Relaxed structures from a DFT study of atomic I adsorbed on Ru(0001) precovered with 5.9 CH3 per nm²

They can include metastable forms and reference structures, such as a clean host or a free molecule. Learned potentials proposed many of the starting structures, and made any amorphous part.

A slab (C6H18IRu64), relaxed in rev-vdW-DF2 with the first 32 atoms held:
89
Lattice="10.8425 0 0 -5.4212 9.3898 0 0 0 22.5" pbc="T T F"
Ru 0 1.565 6
Ru 2.711 1.565 6
Ru 5.421 1.565 6
Ru 8.132 1.565 6
Ru -1.355 3.912 6
Ru 1.355 3.912 6
Ru 4.066 3.912 6
Ru 6.777 3.912 6
Ru -2.711 6.26 6
Ru 0 6.26 6
Ru 2.711 6.26 6
Ru 5.421 6.26 6
Ru -4.066 8.607 6
Ru -1.355 8.607 6
Ru 1.355 8.607 6
Ru 4.066 8.607 6
Ru 1.355 0.783 8.138
Ru 4.066 0.783 8.138
Ru 6.777 0.783 8.138
Ru 9.487 0.783 8.138
Ru 0 3.13 8.138
Ru 2.711 3.13 8.138
Ru 5.421 3.13 8.138
Ru 8.132 3.13 8.138
Ru -1.355 5.477 8.138
Ru 1.355 5.477 8.138
Ru 4.066 5.477 8.138
Ru 6.777 5.477 8.138
Ru -2.711 7.825 8.138
Ru 0 7.825 8.138
Ru 2.711 7.825 8.138
Ru 5.421 7.825 8.138
Ru 0.004 1.566 10.262
Ru 2.717 1.576 10.259
Ru 5.419 1.56 10.264
Ru 8.142 1.56 10.259
Ru -1.354 3.907 10.262
Ru 1.37 3.894 10.27
Ru 4.062 3.91 10.274
Ru 6.79 3.921 10.27
Ru 5.433 6.247 10.277
Ru -2.72 6.252 10.257
Ru 0.006 6.266 10.265
Ru 2.718 6.265 10.276
Ru -4.053 8.6 10.264
Ru -1.349 8.603 10.267
Ru 1.373 8.594 10.261
Ru 4.056 8.606 10.27
Ru 1.323 0.778 12.313
Ru 4.054 0.771 12.32
Ru 6.796 0.812 12.311
Ru 9.533 0.775 12.342
Ru 5.463 3.109 12.32
Ru 8.107 3.092 12.337
Ru -0.009 3.172 12.338
Ru -1.335 5.445 12.314
Ru 1.321 5.45 12.316
Ru 4.07 5.479 12.323
Ru -2.693 7.815 12.322
Ru 0.003 7.842 12.325
Ru 5.424 7.866 12.316
Ru 2.745 3.135 12.375
Ru 6.76 5.499 12.379
Ru 2.702 7.791 12.376
C 0.023 0.056 14.052
C 6.807 2.3 14.051
C -0.059 4.691 14.051
H 0.923 0.567 14.483
H 9.977 0.59 14.484
H 6.801 1.263 14.478
H 5.925 2.827 14.489
H 7.714 2.801 14.485
C 2.962 3.288 14.509
H -0.076 3.656 14.487
H -0.953 5.214 14.479
H 0.839 5.193 14.488
C 6.504 5.621 14.51
C 2.705 7.546 14.512
H 5.426 8.417 14.487
I -1.359 8.608 14.605
H 3.171 4.318 14.848
H 5.503 5.294 14.844
H 3.757 2.63 14.889
H 6.684 6.636 14.892
H 3.494 6.854 14.857
H 1.738 7.185 14.89
H 2.011 2.966 14.962
H 7.251 4.95 14.965
H 2.898 8.534 14.961

A slab (C6H18IRu64), relaxed in rev-vdW-DF2 with the first 32 atoms held:
89
Lattice="10.8425 0 0 -5.4212 9.3898 0 0 0 22.5" pbc="T T F"
Ru 0 1.565 6
Ru 2.711 1.565 6
Ru 5.421 1.565 6
Ru 8.132 1.565 6
Ru -1.355 3.912 6
Ru 1.355 3.912 6
Ru 4.066 3.912 6
Ru 6.777 3.912 6
Ru -2.711 6.26 6
Ru 0 6.26 6
Ru 2.711 6.26 6
Ru 5.421 6.26 6
Ru -4.066 8.607 6
Ru -1.355 8.607 6
Ru 1.355 8.607 6
Ru 4.066 8.607 6
Ru 1.355 0.783 8.138
Ru 4.066 0.783 8.138
Ru 6.777 0.783 8.138
Ru 9.487 0.783 8.138
Ru 0 3.13 8.138
Ru 2.711 3.13 8.138
Ru 5.421 3.13 8.138
Ru 8.132 3.13 8.138
Ru -1.355 5.477 8.138
Ru 1.355 5.477 8.138
Ru 4.066 5.477 8.138
Ru 6.777 5.477 8.138
Ru -2.711 7.825 8.138
Ru 0 7.825 8.138
Ru 2.711 7.825 8.138
Ru 5.421 7.825 8.138
Ru 0.01 1.573 10.282
Ru 2.72 1.566 10.254
Ru 5.414 1.561 10.269
Ru 8.142 1.557 10.253
Ru -1.348 3.923 10.267
Ru 1.362 3.896 10.276
Ru 4.071 3.908 10.26
Ru 6.78 3.924 10.264
Ru 5.435 6.247 10.265
Ru -2.715 6.25 10.258
Ru -0.001 6.259 10.267
Ru 2.726 6.269 10.268
Ru -4.055 8.603 10.263
Ru -1.348 8.607 10.267
Ru 1.375 8.592 10.263
Ru 4.061 8.603 10.267
Ru 1.33 0.774 12.324
Ru 4.051 0.78 12.33
Ru 6.791 0.806 12.301
Ru 9.537 0.767 12.337
Ru 5.461 3.106 12.331
Ru 8.094 3.091 12.313
Ru 2.721 3.158 12.34
Ru 1.409 5.466 12.306
Ru 4.054 5.451 12.324
Ru -2.686 7.81 12.321
Ru 0.002 7.831 12.322
Ru 5.426 7.857 12.313
Ru -0.035 3.166 12.361
Ru -1.329 5.415 12.355
Ru 6.769 5.501 12.39
Ru 2.7 7.838 12.384
C 0.037 0.025 14.05
C 6.759 2.295 14.045
C 2.768 4.627 14.056
C -0.76 4.497 14.246
H -0.197 3.503 14.358
H 0.94 0.54 14.474
H 9.995 0.538 14.505
H 6.714 1.257 14.463
H 5.85 2.819 14.451
H 7.64 2.783 14.522
H 2.754 3.581 14.472
H 3.684 5.105 14.481
H 1.908 5.158 14.516
C 6.66 5.705 14.536
C 2.587 7.878 14.53
H 5.467 8.377 14.468
I -1.332 8.633 14.599
H -1.696 4.339 14.801
H -0.137 5.216 14.8
H 5.638 5.893 14.898
H -3.54 6.524 14.888
H 1.678 7.376 14.892
H 3.466 7.356 14.942
H 2.582 8.905 14.924
H 7.015 4.771 14.997

A slab (C6H18IRu64), relaxed in rev-vdW-DF2 with the first 32 atoms held:
89
Lattice="10.8425 0 0 -5.4212 9.3898 0 0 0 22.5" pbc="T T F"
Ru 0 1.565 6
Ru 2.711 1.565 6
Ru 5.421 1.565 6
Ru 8.132 1.565 6
Ru -1.355 3.912 6
Ru 1.355 3.912 6
Ru 4.066 3.912 6
Ru 6.777 3.912 6
Ru -2.711 6.26 6
Ru 0 6.26 6
Ru 2.711 6.26 6
Ru 5.421 6.26 6
Ru -4.066 8.607 6
Ru -1.355 8.607 6
Ru 1.355 8.607 6
Ru 4.066 8.607 6
Ru 1.355 0.783 8.138
Ru 4.066 0.783 8.138
Ru 6.777 0.783 8.138
Ru 9.487 0.783 8.138
Ru 0 3.13 8.138
Ru 2.711 3.13 8.138
Ru 5.421 3.13 8.138
Ru 8.132 3.13 8.138
Ru -1.355 5.477 8.138
Ru 1.355 5.477 8.138
Ru 4.066 5.477 8.138
Ru 6.777 5.477 8.138
Ru -2.711 7.825 8.138
Ru 0 7.825 8.138
Ru 2.711 7.825 8.138
Ru 5.421 7.825 8.138
Ru 0.005 1.574 10.267
Ru 2.718 1.559 10.27
Ru 5.422 1.575 10.263
Ru 8.134 1.565 10.255
Ru -1.339 3.908 10.253
Ru 1.342 3.912 10.275
Ru 4.092 3.908 10.266
Ru 6.772 3.901 10.268
Ru -2.705 6.263 10.264
Ru 0.012 6.259 10.253
Ru 2.716 6.254 10.261
Ru 5.426 6.268 10.258
Ru -4.072 8.601 10.284
Ru -1.344 8.601 10.27
Ru 1.351 8.591 10.27
Ru 4.085 8.592 10.265
Ru 1.321 0.81 12.337
Ru 4.076 0.772 12.324
Ru 6.81 0.772 12.305
Ru 9.441 0.755 12.312
Ru 2.736 3.182 12.304
Ru 8.159 3.17 12.327
Ru -1.364 5.436 12.316
Ru 1.391 5.462 12.345
Ru 4.042 5.47 12.318
Ru 6.814 5.455 12.319
Ru -2.702 7.832 12.326
Ru -0.007 7.801 12.336
Ru 2.712 7.859 12.326
Ru 0.02 3.056 12.378
Ru 5.433 3.099 12.386
Ru 5.437 7.796 12.386
C -2.65 4.69 14.043
C 2.726 4.777 14.044
C 2.655 9.37 14.052
H 1.191 1.193 14.349
C 0.526 2.118 14.268
H 2.62 8.311 14.435
H 8.954 0.448 14.547
H 7.166 0.471 14.479
C 5.425 2.986 14.532
H 8.202 3.662 14.488
H 2.781 3.752 14.479
H -1.753 5.214 14.468
H 7.293 5.204 14.468
H 1.806 5.266 14.473
H 3.599 5.33 14.474
C 5.533 7.717 14.537
I -1.35 8.598 14.602
H -0.394 1.842 14.805
H 4.542 2.443 14.899
H 6.319 2.476 14.92
H 1.067 2.864 14.869
H 5.407 4.009 14.942
H 4.656 7.188 14.943
H 6.44 7.211 14.897
H 5.538 8.74 14.945

A slab (C6H18IRu64), relaxed in rev-vdW-DF2 with the first 32 atoms held:
89
Lattice="10.8425 0 0 -5.4212 9.3898 0 0 0 22.5" pbc="T T F"
Ru 0 1.565 6
Ru 2.711 1.565 6
Ru 5.421 1.565 6
Ru 8.132 1.565 6
Ru -1.355 3.912 6
Ru 1.355 3.912 6
Ru 4.066 3.912 6
Ru 6.777 3.912 6
Ru -2.711 6.26 6
Ru 0 6.26 6
Ru 2.711 6.26 6
Ru 5.421 6.26 6
Ru -4.066 8.607 6
Ru -1.355 8.607 6
Ru 1.355 8.607 6
Ru 4.066 8.607 6
Ru 1.355 0.783 8.138
Ru 4.066 0.783 8.138
Ru 6.777 0.783 8.138
Ru 9.487 0.783 8.138
Ru 0 3.13 8.138
Ru 2.711 3.13 8.138
Ru 5.421 3.13 8.138
Ru 8.132 3.13 8.138
Ru -1.355 5.477 8.138
Ru 1.355 5.477 8.138
Ru 4.066 5.477 8.138
Ru 6.777 5.477 8.138
Ru -2.711 7.825 8.138
Ru 0 7.825 8.138
Ru 2.711 7.825 8.138
Ru 5.421 7.825 8.138
Ru 0.001 1.563 10.246
Ru 5.431 1.564 10.246
Ru 5.423 6.265 10.246
Ru 2.721 1.56 10.266
Ru 8.136 1.553 10.251
Ru -1.353 3.9 10.271
Ru 1.366 3.904 10.268
Ru 4.062 3.909 10.265
Ru 6.79 3.905 10.272
Ru -2.703 6.264 10.267
Ru -0.003 6.263 10.28
Ru 2.715 6.25 10.266
Ru -4.054 8.594 10.269
Ru -1.361 8.601 10.272
Ru 1.362 8.609 10.271
Ru 4.072 8.612 10.268
Ru 1.334 0.786 12.32
Ru 4.11 0.808 12.33
Ru 6.768 0.82 12.338
Ru 9.513 0.804 12.339
Ru 0.019 3.086 12.326
Ru 5.429 3.104 12.331
Ru -1.369 5.428 12.334
Ru 1.355 5.476 12.319
Ru 4.103 5.487 12.324
Ru 6.728 5.505 12.317
Ru -0.001 7.835 12.324
Ru 2.708 7.838 12.318
Ru 5.419 7.8 12.333
Ru 2.722 3.149 12.379
Ru 8.16 3.189 12.354
Ru -2.699 7.844 12.38
C 0.011 1.498 14.048
C 5.501 1.582 14.057
C 5.358 6.299 14.071
C -2.257 4.174 14.244
H -1.54 5.056 14.347
H 5.305 7.368 14.426
H 0.892 0.957 14.475
H 9.942 1.006 14.484
H 4.607 1.073 14.491
H 6.402 1.075 14.492
H 0.057 2.529 14.476
H 5.504 2.621 14.478
C 2.722 3.282 14.536
H 4.446 5.814 14.498
C -2.612 7.958 14.534
H 6.231 5.855 14.587
I 1.355 7.061 14.584
H -1.764 3.388 14.837
H 7.677 4.491 14.776
H 1.84 3.826 14.9
H 3.617 3.795 14.917
H -2.536 6.941 14.947
H -3.525 8.424 14.934
H -1.745 8.528 14.894
H 2.707 2.263 14.951
